{"compound": "reaction cyclo[CH(SiI2)CHCHCHCH]* → (Cp)* + SiI2* on Si-terminated NbSi2(10-12)", "method": "optB88-vdW//rev-vdW-DF2", "remark": "the same calculation in rev-vdW-DF2 missed its lab check; a bond is so stretched that an adsorbate may be little more than its pieces; further bonds break past the saddle", "energy barrier for the surface reaction from the adsorbed initial state [eV]": 1.00}
{"compound": "individual Al ad-atom on Al(111) whose topmost layer has one in four atoms replaced by Si", "method": "DFT (PBEsol)", "remark": "not checked against measurements; the added element's arrangement is assumed", "hopping diffusion barrier E_hop along the lowest-barrier direction [eV]": 0.306, "surface exchange barrier [eV]": 0.532}
{"compound": "gas-phase reaction TiF3(OH) → TiF3 + OH", "method": "a collision-limit estimate on PBE0-D3(BJ)", "remark": "not checked against measurements", "log₁₀ of the upper-bound high-pressure-limit rate coefficient in s⁻¹ at 200 °C": -30.6, "log₁₀ of the upper-bound high-pressure-limit rate coefficient in s⁻¹ at 300 °C": -22.3, "log₁₀ of the upper-bound high-pressure-limit rate coefficient in s⁻¹ at 400 °C": -16.5}
{"compound": "MoP", "space_group": "P-6m2", "system": "free-standing 1.43 nm thick (0001) film, 9 atomic layers, both faces Mo-terminated, 300 K, current along [1-100]", "method": "PBEsol on rescaled r2SCAN geometries", "remark": "not checked against measurements", "ballistic electrical conductance per unit width with a rigid -0.2 eV shift of the Fermi level [G₀/nm]": 14.0, "ballistic electrical conductance per unit width with a rigid -0.1 eV shift of the Fermi level [G₀/nm]": 12.7, "ballistic electrical conductance per unit width with a rigid +0.1 eV shift of the Fermi level [G₀/nm]": 10.8, "ballistic electrical conductance per unit width with a rigid +0.2 eV shift of the Fermi level [G₀/nm]": 11.1}
{"compound": "the gas-phase dissociative electron attachment e⁻ + MoO2EtCl → MoO2Et⁻ (rearranged) + Cl", "method": "CCSD(T)//ωB97X-D3(BJ)", "remark": "not checked against measurements; some of this molecule's thresholds have a large triples correction", "thermochemical reaction threshold ΔE(0 K) [eV]": 1.56}
{"compound": "dissociative attachment process e + N2O → O⁻ + N2 in the gas phase", "system": "parent molecule: nitrous oxide", "method": "r2SCAN-D4//ωB97X-D3(BJ)", "remark": "not checked against measurements", "thermochemical reaction threshold ΔE(0 K) [eV]": 0.73}
{"compound": "nitrogen substituting for oxygen in amorphous indium gallium zinc oxide (In:Ga:Zn = 4:1:1)", "method": "r2SCAN meta-GGA", "remark": "a learned potential made the glass; not checked against measurements, and a related check on crystals missed; a single hole may be bound too weakly", "σ of ε(+1/0) over sites [eV]": 0.37, "σ of ε(0/-1) over sites [eV]": 0.33, "standard deviation σ of the site-resolved (+1/0) charge-state transition levels referenced to the valence-band maximum [eV]": 0.40, "standard deviation σ of the site-resolved (0/-1) charge-state transition levels referenced to the valence-band maximum [eV]": 0.29}
{"compound": "AlN(10-10) passivated with one NH2 group on every outermost Al and one H atom on every outermost N", "system": "band of the symmetric N-H stretch of weakly hydrogen-bonded NH2 bonded to Al (3 modes per cell) at the reacting site after the step N-H* + HfCl4 → N-HfCl3* + HCl, simulation cell of 0.9 nm²", "method": "DFT (PBEsol)", "remark": "the product may have lower forms", "mean length of the bonds involved in the stretch [Å]": 1.026}
{"compound": "gas-phase reaction Si(NHtBu)(NMe2)3 → Si(NH2)(NMe2)3 + Me2C=CH2", "method": "CCSD(T)//PBE0-D3(BJ)", "remark": "not checked against measurements", "reaction enthalpy at 298 K [kJ/mol]": 61.8}
{"compound": "m-hafnia", "system": "P substitutional on O (P_{O}), charge 0, spin 1/2, on the O site with 3 Hf at a mean 2.08 Å, about C1 symmetry, nucleus: O with 4 Hf at 2.14 to 2.31 Å, 2.98 Å from the atom with the most spin", "method": "HSE06 hybrid DFT", "remark": "this charge is never the stable one", "PAW-sphere p spin population of the atom [electrons]": 0.016}
{"compound": "α-quartz SiO2", "space_group": "P3221", "system": "Ir on Si's site", "method": "DD-RSH-CAM", "remark": "spin-orbit coupling matters here, and is left out; less sure for a partly filled d or f shell; the carriers may be the host's own; a charge may not be stable; the host's gap may be too wide", "double donor level (+2/+1) above E_v [eV]": 1.42, "double donor level (+2/+1) below E_c [eV]": 9.50}
{"compound": "reaction of the silicon oxynitride model cluster Si(OSiH3)2(OH)-NHSiH3 with aqueous OH⁻ to break the Si–N bond", "system": "3 additional explicit water molecules, 1 M etchant, associative mechanism", "method": "ωB97M-V/SMD//B3LYP-D4", "remark": "this method missed its lab check", "electronic energy ΔE of the prereaction complex referenced to the free reactants [kJ/mol]": -84.4, "ΔE_el(separated reactants → TS1, Si–O formation + H transfer) [kJ/mol]": -43.6, "electronic energy of INT1 (adduct) relative to the isolated reactants [kJ/mol]": -90.2, "ΔE_elec of the H-transfer transition state TS2 vs. separated reactants [kJ/mol]": -44.8, "electronic energy of the second intermediate (adduct) relative to the isolated reactants [kJ/mol]": -55.5, "electronic energy at the third saddle point (breaking Si···N bond, transfer of H) with the separated reactants taken as zero [kJ/mol]": -55.3}